DFT results

Formula & Space group & Case & Method & Result \\
\hline
Fe₉PtNi₂ & P4/mmm, No. 123 & - & r2SCAN & electronic DOS in a window of about ±0.4 eV centered on the Fermi energy 0.667 states/eV per atom; spin polarization near the Fermi level -61.32 %; highest spin magnetic moment among all atomic sites 2.974 Bohr magnetons \\
Ta₅AlSi₂ & Fmmm, No. 69 & lead replacing aluminum, 1 out of 4 & r2SCAN & lattice parameter a 9.376 Å; unit-cell edge length b 9.378 Å; length of lattice vector c 11.95 Å; average bond length at the dopant site (10 nearest neighbors) 2.880 Å; change in cell volume per atom 1.359 % \\